Simulation summary

Task: estimate the DFT (PBEsol) result for Mg4ZnO5 (Immm).
Answer: transverse elastic wave velocity in the polycrystal 5.089 km/s and Debye temperature derived from elastic moduli 793.8 K

Q: What does DFT-LDA give for In₂AlGaN₄ (Pm)?
A: The transverse elastic wave velocity in the polycrystal is 3.598 km/s and the Debye temperature derived from elastic moduli is 512.4 K.

Q: What does SevenNet-0 (machine-learned potential) give for Li₈H₆O₆BrCl (Pm)?
A: The transverse elastic wave velocity in the polycrystal is 2.493 km/s and the Debye temperature derived from elastic moduli is 360.4 K.

Q: What does MACE-MPA-0+D3(BJ) (machine-learned potential) give for Hg2Mg5ZnS4Te4 (P1)?
A: The transverse elastic wave velocity in the polycrystal is 1.549 km/s and the Debye temperature derived from elastic moduli is 172.2 K.

Task: estimate the PET-MAD-S 1.6 (machine-learned potential) result for ZnCd3Te2Se2 (Fmm2).
Answer: transverse elastic wave velocity in the polycrystal 1.749 km/s and Debye temperature derived from elastic moduli 187.4 K

Q: What does MACE-MPA-0 (machine-learned potential) give for BaCo₂AsPO₈ (R3)?
A: The transverse elastic wave velocity in the polycrystal is 2.829 km/s and the Debye temperature derived from elastic moduli is 394.5 K.

Q: What does PET-MAD-S 1.6+D3(BJ) (machine-learned potential) give for Cd₃ZnTe₃S (R3m)?
A: The transverse elastic wave velocity in the polycrystal is 1.611 km/s and the Debye temperature derived from elastic moduli is 173.3 K.

Q: What does DFT (PBE) give for AlIn₂GaO₆ (R3)?
A: The transverse elastic wave velocity in the polycrystal is 3.530 km/s and the Debye temperature derived from elastic moduli is 526.6 K.

Task: estimate the PET-OMat-S (machine-learned potential) result for Y₃HoN₄ (Pm-3m).
Answer: transverse elastic wave velocity in the polycrystal 4.187 km/s and Debye temperature derived from elastic moduli 561.6 K

Q: What does PET-OMat-S (machine-learned potential) give for MoWP₂O₁₀ (P4mm)?
A: The transverse elastic wave velocity in the polycrystal is 3.753 km/s and the Debye temperature derived from elastic moduli is 541.5 K.

Q: What does rigid-ion Morse (force field) give for ZnNi₃TiSiO₈ (R3m)?
A: The transverse elastic wave velocity in the polycrystal is 4.067 km/s and the Debye temperature derived from elastic moduli is 626.2 K.

Task: estimate the MACE-MPA-0 (machine-learned potential) result for Fe₆Ni₂As₃P (Pm).
Answer: transverse elastic wave velocity in the polycrystal 2.295 km/s and Debye temperature derived from elastic moduli 333.8 K

Task: estimate the DFT (PBE) result for Al₃PAs₂ (I-4m2).
Answer: transverse elastic wave velocity in the polycrystal 3.627 km/s and Debye temperature derived from elastic moduli 424.3 K

Q: What does EAM (force field) give for Fe₄CoNi₃Al₈ (Pm-3m)?
A: The transverse elastic wave velocity in the polycrystal is 2.638 km/s and the Debye temperature derived from elastic moduli is 372.2 K.

Q: What does MACE-MPA-0 (machine-learned potential) give for PbSbAsO6 (P312)?
A: The transverse elastic wave velocity in the polycrystal is 2.703 km/s and the Debye temperature derived from elastic moduli is 370.3 K.

Q: What does PET-OMat-S (machine-learned potential) give for BaCaW₂O₈ (I-4)?
A: The transverse elastic wave velocity in the polycrystal is 2.018 km/s and the Debye temperature derived from elastic moduli is 269.0 K.

Task: estimate the MACE-MPA-0 (machine-learned potential) result for Y2LuScTa4O16 (C2).
Answer: transverse elastic wave velocity in the polycrystal 2.859 km/s and Debye temperature derived from elastic moduli 414.5 K

Q: What does DFT (PBEsol) give for SnCSi₄ (P1)?
A: The transverse elastic wave velocity in the polycrystal is 4.123 km/s and the Debye temperature derived from elastic moduli is 519.1 K.

Task: estimate the PET-OMAD-S (machine-learned potential) result for Al₂In₂PAs₃ (Pmm2).
Answer: transverse elastic wave velocity in the polycrystal 2.555 km/s and Debye temperature derived from elastic moduli 291.7 K

Q: What does MACE-MPA-0 (machine-learned potential) give for IrRh₂Al₃ (P-3m1)?
A: The transverse elastic wave velocity in the polycrystal is 3.283 km/s and the Debye temperature derived from elastic moduli is 457.4 K.

Q: What does MACE-MPA-0 (machine-learned potential) give for In₄Al₃GaP₈ (P3m1)?
A: The transverse elastic wave velocity in the polycrystal is 3.097 km/s and the Debye temperature derived from elastic moduli is 359.1 K.

Q: What does MACE-MPA-0+D3(BJ) (machine-learned potential) give for Zn₃Cd₂HgS₆ (Pm)?
A: The transverse elastic wave velocity in the polycrystal is 2.059 km/s and the Debye temperature derived from elastic moduli is 245.0 K.

Task: estimate the PET-MAD-S 1.6 (machine-learned potential) result for Cs₂LaYZn₂Te₆ (C2/m).
Answer: transverse elastic wave velocity in the polycrystal 1.485 km/s and Debye temperature derived from elastic moduli 146.0 K

Q: What does PET-OMAD-S (machine-learned potential) give for Mg₄AlInB₁₂ (Immm)?
A: The transverse elastic wave velocity in the polycrystal is 4.817 km/s and the Debye temperature derived from elastic moduli is 753.3 K.

Q: What does DFT (PBE) give for MgZnRh₄O₈ (F-43m)?
A: The transverse elastic wave velocity in the polycrystal is 2.929 km/s, the Debye temperature derived from elastic moduli is 435.4 K and the direction-averaged hole mass mh (harmonic mean) is 2.380 m₀.

Task: estimate the PET-OMat-S (machine-learned potential) result for Sc₄As₃P (Pm-3m).
Answer: transverse elastic wave velocity in the polycrystal 3.436 km/s and Debye temperature derived from elastic moduli 416.5 K

Task: estimate the DFT (PBE) result for SnSi₅C₆ (P31m).
Answer: transverse elastic wave velocity in the polycrystal 6.295 km/s and Debye temperature derived from elastic moduli 918.2 K

Task: estimate the DFT (PBEsol) result for Be6TeS5 (Cm).
Answer: transverse elastic wave velocity in the polycrystal 4.415 km/s and Debye temperature derived from elastic moduli 585.1 K

Task: estimate the DFT (PBEsol) result for Na₃P₂NO₆ (Imm2).
Answer: transverse elastic wave velocity in the polycrystal 2.090 km/s and Debye temperature derived from elastic moduli 284.0 K

Task: estimate the GFN1-xTB (tight binding) result for In₃GaAl₄P₆As₂ (Cm).
Answer: transverse elastic wave velocity in the polycrystal 2.670 km/s and Debye temperature derived from elastic moduli 312.4 K

Task: estimate the DFT (PBE) result for Lu₂TaNbO₈ (P2).
Answer: transverse elastic wave velocity in the polycrystal 2.284 km/s and Debye temperature derived from elastic moduli 326.3 K

Q: What does SevenNet-0 (machine-learned potential) give for Hf₂Zr₂TiAlN₆ (C2)?
A: The transverse elastic wave velocity in the polycrystal is 3.703 km/s and the Debye temperature derived from elastic moduli is 550.2 K.